Computed values

[HSE] MgZr6N (space group P-1), Hf substitutional on Zr (14-fold site), 1 in 18: DOS near EF (about ±0.4 eV) = 0.630 states/eV per atom
[r2SCAN+SOC] TaCuGe2 (space group P4/nmm), neutral interstitial B, 32-atom cell: DOS near EF (about ±0.4 eV) = 0.260 states/eV per atom
[HSE12] Mo2Ga2C (space group P6_3/mmc), Ti substitutional on Mo, 1 in 16: DOS near EF (about ±0.4 eV) = 0.293 states/eV per atom
[HSE] Fe4AlSi3 (space group P4/mmm), In substitutional on Al, 1 in 4: DOS near EF (about ±0.4 eV) = 0.149 states/eV per atom
[r2SCAN+rVV10] RuPdGaAl (space group Pmmm), neutral Ru-on-Pd antisite, 32-atom cell: DOS near EF (about ±0.4 eV) = 0.203 states/eV per atom
[HSEsol] Hf2CrIn (space group P4/mmm), neutral Cr vacancy, 32-atom cell: DOS near EF (about ±0.4 eV) = 0.419 states/eV per atom
[HSE] RhIn2S4 (space group Imma), neutral In vacancy (4-fold site), 28-atom cell: DOS near EF (about ±0.4 eV) = 0.121 states/eV per atom
[GGA-PBEsol] HfNb4C3 (space group P6_3/mmc), Zr substitutional on Hf, 25% Zr: DOS near EF (about ±0.4 eV) = 0.567 states/eV per atom
[r2SCAN+SOC] Mg4CuPt23Ga4 (space group I4/mmm): DOS near EF (about ±0.4 eV) = 0.640 states/eV per atom
[GGA-PBEsol] La2Pt4Al3Si (space group P-4m2), Pd substitutional on Pt (site 1 of 3), 1 in 16: DOS near EF (about ±0.4 eV) = 0.605 states/eV per atom
[MS-B86bl] BaIr2Ga9 (space group P6/mmm), neutral Ir vacancy, 24-atom cell: DOS near EF (about ±0.4 eV) = 0.332 states/eV per atom
[GGA-PBEsol] Rh14CuAl (space group P4/mmm), neutral Al-on-Rh antisite (site 3 of 5), 32-atom cell: DOS near EF (about ±0.4 eV) = 1.219 states/eV per atom
[HSEsol] W8Mo (space group I4/mmm): DOS near EF (about ±0.4 eV) = 0.381 states/eV per atom
[r²SCAN] LaCu2Sb2S2O4 (space group I4/mmm), neutral Cu vacancy, 44-atom cell: DOS near EF (about ±0.4 eV) = 0.363 states/eV per atom
[vdW-DF2] AlB2-type yttrium disilicide: DOS near EF (about ±0.4 eV) = 0.534 states/eV per atom
[r2SCAN+rVV10] VPd3 (space group Pm-3m), Ni substitutional on Pd, 1 in 24 (remark: doubtful: the cells may be in different spin or electronic states, so their differences needn't come from the stated change): DOS near EF (about ±0.4 eV) = 0.928 states/eV per atom, spin polarisation near the Fermi level = 65.80 %, largest local spin magnetic moment μ_spin = 1.839 Bohr magnetons
[HSE] Hf2TiNi4Si4 (space group Immm), Ag substitutional on Ni, 1 in 12: DOS near EF (about ±0.4 eV) = 0.261 states/eV per atom
[optB88-vdW] β-diniobium carbide (space group P-31m): DOS near EF (about ±0.4 eV) = 0.527 states/eV per atom
[HSE] Hf3VC4 (space group Pm-3m), neutral vanadium vacancy, 32-atom cell: DOS near EF (about ±0.4 eV) = 0.198 states/eV per atom
[GGA-PBEsol] rock salt indium arsenide (space group Fm-3m), Ge substitutional on In, 1 in 16: DOS near EF (about ±0.4 eV) = 0.533 states/eV per atom
[HISS] MnPtRhPd6 (space group Cm) (remark: not the ground state): DOS near EF (about ±0.4 eV) = 0.358 states/eV per atom, spin polarisation near the Fermi level = -48.74 %, largest local spin magnetic moment μ_spin = 4.444 Bohr magnetons
[vdW-DF-cx] Cu3AsS4 (space group P-43m), Pb substituting for As, 1 in 4: DOS near EF (about ±0.4 eV) = 0.400 states/eV per atom
[optPBE-vdW] Ti2ZnN (space group P6_3/mmc): DOS near EF (about ±0.4 eV) = 0.578 states/eV per atom
[r²SCAN] Ti3Ni (space group Pm-3n), Hf substitutional on Ti, 1 in 24: DOS near EF (about ±0.4 eV) = 1.216 states/eV per atom
[BEEF-vdW] Fe6IrPtAl8 (space group I4/mmm): DOS near EF (about ±0.4 eV) = 0.822 states/eV per atom, spin polarisation near the Fermi level = -46.77 %, largest local spin magnetic moment μ_spin = 0.723 Bohr magnetons
[GGA-PBEsol] HfTa5C6 (space group P-3m1): DOS near EF (about ±0.4 eV) = 0.297 states/eV per atom
[rMGGAC] Au4Al (space group I4/m), neutral interstitial H, 25-atom cell: DOS near EF (about ±0.4 eV) = 0.246 states/eV per atom
[DFT-LDA] Ag5Al7 (space group Pm), Pt substitutional on Ag (site 4 of 5), 1 in 10: DOS near EF (about ±0.4 eV) = 0.317 states/eV per atom
[r²SCAN] ordered HfTa0.5Nb0.5C2 (space group R-3m), neutral Ta-on-Nb antisite, 32-atom cell: DOS near EF (about ±0.4 eV) = 0.275 states/eV per atom
[r²SCAN] EuPdP (space group P6_3/mmc), Cl substitutional on P, 1 in 8: DOS near EF (about ±0.4 eV) = 2.065 states/eV per atom, spin polarisation near the Fermi level = 86.03 %, net spin magnetisation per cell = 53.7 Bohr magnetons, largest local spin magnetic moment μ_spin = 6.755 Bohr magnetons
[MS-B86bl] Sr2In (space group P31m): DOS near EF (about ±0.4 eV) = 0.896 states/eV per atom
[r²SCAN] Ti4NbC4 (space group I4/m): DOS near EF (about ±0.4 eV) = 0.361 states/eV per atom